Simulation summary

According to r²SCAN on HSE06 geometries, Al on Hf's site next to Nb on Hf's site in monoclinic HfO2 (P21/c) (charge +1, spin 1/2, about C1 symmetry, nucleus: Nb with 7 O at 1.94 to 2.27 Å, part of the defect, 4.04 Å from the atom with the most spin) (remark: transition-metal guests' couplings missed their lab check; a lower, rearranged state exists; in a test radical the isotropic part was over 25% off the all-electron value) has a ⁹³Nb isotropic hyperfine coupling constant of 0.87 MHz and an axial part (A∥ − A_iso)/2 of the niobium-93 hyperfine tensor of 0.35 MHz.
According to DD-PBE0 on HSE06 geometries, a Nb-on-Mg substitution in periclase (magnesium monoxide) (charge 0, spin 3/2, about Oh symmetry, nucleus: Nb with 6 O at 2.21 Å, part of the defect and with the most spin) (remark: transition-metal guests' couplings missed their lab check; much of the isotropic part may be the PAW potential's error; the PAW potential put a test molecule's isotropic part far off; the orbital term is left out, and may be large) has a ⁹³Nb isotropic hyperfine coupling constant of -275 MHz.
According to HSE06, a Cl–Nb defect pair (Cl_{O}–Nb_{Zr}) in baddeleyite (zirconium(IV) oxide) (charge -1, spin 1/2, on the O site with 3 Zr at a mean 2.09 Å, about C1 symmetry, nucleus: Nb with 6 O at 2.12 to 2.34 Å and 1 Cl at 2.39 Å, part of the defect and with the most spin) (remark: transition-metal guests' couplings missed their lab check; much of the isotropic part may be the PAW potential's error; the PAW potential put a test molecule's isotropic part far off; the orbital term is left out, and may be large) has a ⁹³Nb isotropic hyperfine coupling constant of -308 MHz.